DFT results

compound	case	method	remark	result
MoS₂ (2H polytype, P63/mmc) containing 3.7×10²⁰ V atoms per cm³ on 2% of its Mo lattice sites	bulk layered structure, periodically repeated neutral impurities, r2SCAN+rVV10 lattice of the pure host, spin-orbit coupling not included	r2SCAN on r2SCAN+rVV10 geometries	not checked against measurements	Fermi level below the valence band edge 0.220 eV; Fermi level below the conduction band edge 1.222 eV
SiGe (F-43m) with Ga replacing 0.926% of the Ge atoms (2.2×10²⁰ cm⁻³)	ordered alloy, periodic dopants in charge state q = 0, undoped lattice parameters from r2SCAN, w/o SOC	TASK on r2SCAN geometries	not checked against measurements	Fermi level below the valence band edge 0.149 eV; Fermi level below the conduction band edge 1.228 eV
WSe₂ (2H polytype, P63/mmc) containing 3.2×10²⁰ V atoms per cm³ on 2% of its W lattice sites	bulk layered structure, periodically repeated neutral impurities, r2SCAN+rVV10 lattice of the pure host, spin-orbit coupling not included	LAK on r2SCAN+rVV10 geometries	not checked against measurements	Fermi level below the valence band edge (undoped host with as many holes in rigid bands) 0.207 eV; density of states at the Fermi level (undoped host with as many holes in rigid bands) 2.4e+21 per eV per cm³
Si3Ge (P-4m2) with Ga on 6.25% of the Ge sites (7.5×10²⁰ cm⁻³)	ordered alloy, periodic array of neutral dopants, at the undoped r2SCAN lattice, no spin-orbit coupling	HSE06 on r2SCAN geometries	not checked against measurements	Fermi level below the valence band edge (undoped host with as many holes in jellium) 0.295 eV
Si₃Ge (P-4m2) with a substitutional Al concentration of 7.5×10²⁰/cm³ (6.25% of Ge lattice sites)	ordered alloy, periodic dopants in charge state q = 0, undoped lattice parameters from r2SCAN, w/o SOC	HSE06 on r2SCAN geometries	not checked against measurements	Fermi level below the valence band edge (undoped host with as many holes in jellium) 0.295 eV
SiGe (F-43m) with Ga on 3.7% of the Ge sites (8.7×10²⁰ cm⁻³)	ordered alloy, periodic array of neutral dopants, at the undoped r2SCAN lattice, no spin-orbit coupling	LAK on r2SCAN geometries	not checked against measurements	Fermi level below the valence band edge (undoped host with as many holes in rigid bands) 0.321 eV; density of states at the Fermi level (undoped host with as many holes in rigid bands) 4.4e+21 per eV per cm³
SiGe (F-43m) with B replacing 3.7% of the Si atoms (8.7×10²⁰ cm⁻³)	ordered alloy, periodic dopants in charge state q = 0, undoped lattice parameters from r2SCAN, w/o SOC	TASK on r2SCAN geometries	not checked against measurements	Fermi level below the valence band edge (undoped host with as many holes in jellium) 0.364 eV
SiGe (F-43m) with In replacing 3.7% of the Si atoms (8.7×10²⁰ cm⁻³)	ordered alloy, periodic dopants in charge state q = 0, undoped lattice parameters from r2SCAN, w/o SOC	HSE06 on r2SCAN geometries	not checked against measurements	Fermi level below the valence band edge (undoped host with as many holes in jellium) 0.334 eV
MoTe₂ (2H polytype, P63/mmc) containing 5.4×10²⁰ As atoms per cm³ on 2.08% of its Te lattice sites	bulk layered structure, periodically repeated neutral impurities, r2SCAN+rVV10 lattice of the pure host, spin-orbit coupling not included	r2SCAN on r2SCAN+rVV10 geometries	not checked against measurements; the sampled k-points may miss some valleys	Fermi level below the valence band edge 0.091 eV; Fermi level below the conduction band edge 0.870 eV
Ge (Fd-3m) with Tl on 0.781% of the Ge sites (3.4×10²⁰ cm⁻³)	periodic array of neutral dopants, at the undoped r2SCAN lattice, no spin-orbit coupling, conduction band edge taken at L	r²SCAN	not checked against measurements	Fermi level below the valence band edge (undoped host with as many holes in jellium) 0.214 eV
MoSe₂ (2H polytype, P63/mmc) containing 3.2×10²⁰ Nb atoms per cm³ on 2% of its Mo lattice sites	bulk layered structure, periodically repeated neutral impurities, r2SCAN+rVV10 lattice of the pure host, spin-orbit coupling not included	LAK on r2SCAN+rVV10 geometries	not checked against measurements	Fermi level below the valence band edge (undoped host with as many holes in jellium) 0.182 eV
bulk InAs (F-43m) in which Be substitutes for 6.25% of the In (N_Be = 1.1×10²¹ cm⁻³)	periodic impurity array (q = 0), undoped r2SCAN+rVV10 latt. params., w/o SOC	LAK on r2SCAN geometries	not checked against measurements	Fermi level below the valence band edge 0.263 eV; Fermi level below the conduction band edge 0.883 eV
bulk GaAs (F-43m) in which Mg substitutes for 6.25% of the Ga (N_Mg = 1.4×10²¹ cm⁻³)	without spin-orbit coupling, periodic arrangement of neutral dopant atoms, undoped bulk r2SCAN cell dimensions	TASK on r2SCAN geometries	not checked against measurements	Fermi level below the valence band edge 0.324 eV; Fermi level below the conduction band edge 1.965 eV
Si₃Ge (P-4m2) with a substitutional B concentration of 2.5×10²⁰/cm³ (2.08% of Ge lattice sites)	ordered alloy, periodic dopants in charge state q = 0, undoped lattice parameters from r2SCAN, w/o SOC	TASK on r2SCAN geometries	not checked against measurements	Fermi level below the valence band edge (undoped host with as many holes in jellium) 0.164 eV
2H-WSe₂ (P63/mmc) doped on the Se site to As/(As + Se) = 6.25% (2.0×10²¹ cm⁻³)	bulk layered structure, periodically repeated neutral impurities, r2SCAN+rVV10 lattice of the pure host, spin-orbit coupling not included	LAK on r2SCAN+rVV10 geometries	not checked against measurements	Fermi level below the valence band edge (undoped host with as many holes in rigid bands) 0.466 eV; density of states at the Fermi level (undoped host with as many holes in rigid bands) 1.1e+22 per eV per cm³
3C-SiC (F-43m) containing 1.8×10²¹ cm⁻³ of substitutional B_Si (3.7% of the Si sublattice)	without spin-orbit coupling, periodic arrangement of neutral dopant atoms, undoped bulk r2SCAN cell dimensions	r²SCAN	not checked against measurements	Fermi level below the valence band edge (undoped host with as many holes in jellium) 0.179 eV
MoS₂ (2H polytype, P63/mmc) containing 7.7×10²⁰ P atoms per cm³ on 2.08% of its S lattice sites	bulk layered structure, periodically repeated neutral impurities, r2SCAN+rVV10 lattice of the pure host, spin-orbit coupling not included	TASK on r2SCAN+rVV10 geometries	not checked against measurements	Fermi level below the valence band edge 0.368 eV; Fermi level below the conduction band edge 1.505 eV
GaN:Zn (P6₃mc) with [Zn] = 6.1×10²⁰ cm⁻³ (1.39% of Ga sites)	without spin-orbit coupling, periodic arrangement of neutral dopant atoms, undoped bulk r2SCAN cell dimensions	r²SCAN	not checked against measurements	Fermi level below the valence band edge (undoped host with as many holes in jellium) 0.103 eV
bulk Si (Fd-3m) containing Ga_Si defects at a site fraction of 0.463% (2.3×10²⁰ cm⁻³)	without spin-orbit coupling, periodic arrangement of neutral dopant atoms, undoped bulk r2SCAN cell dimensions	TASK on r2SCAN geometries	not checked against measurements	Fermi level below the valence band edge (undoped host with as many holes in jellium) 0.133 eV
Si₃Ge (P-4m2) with a substitutional B concentration of 1.9×10²⁰/cm³ (1.56% of Ge lattice sites)	ordered alloy, periodic dopants in charge state q = 0, undoped lattice parameters from r2SCAN, w/o SOC	r²SCAN	not checked against measurements	Fermi level below the valence band edge 0.123 eV; Fermi level below the conduction band edge 0.676 eV
SiGe (F-43m) with Al on 6.25% of the Si sites (1.5×10²¹ cm⁻³)	ordered alloy, periodic array of neutral dopants, at the undoped r2SCAN lattice, no spin-orbit coupling	r²SCAN	not checked against measurements	Fermi level below the valence band edge (undoped host with as many holes in jellium) 0.448 eV
InAs (F-43m) with Mg replacing 3.7% of the In atoms (6.6×10²⁰ cm⁻³)	periodic impurity array (q = 0), undoped r2SCAN+rVV10 latt. params., w/o SOC	LAK on r2SCAN geometries	not checked against measurements	Fermi level below the valence band edge (undoped host with as many holes in rigid bands) 0.196 eV; density of states at the Fermi level (undoped host with as many holes in rigid bands) 5.2e+21 per eV per cm³
GaN:Mg (P6₃mc) with [Mg] = 6.1×10²⁰ cm⁻³ (1.39% of Ga sites)	without spin-orbit coupling, periodic arrangement of neutral dopant atoms, undoped bulk r2SCAN cell dimensions	r²SCAN	not checked against measurements	Fermi level below the valence band edge (undoped host with as many holes in rigid bands) 0.103 eV; density of states at the Fermi level (undoped host with as many holes in rigid bands) 9.5e+21 per eV per cm³
Si3Ge (P-4m2) with B on 4.17% of the Si sites (1.5×10²¹ cm⁻³)	ordered alloy, periodic array of neutral dopants, site beside 4 Si, at the undoped r2SCAN lattice, site symmetry -42m, no spin-orbit coupling	TASK on r2SCAN geometries	not checked against measurements; another form is close in energy, and other methods may prefer it	Fermi level below the valence band edge 0.479 eV; Fermi level below the conduction band edge 1.127 eV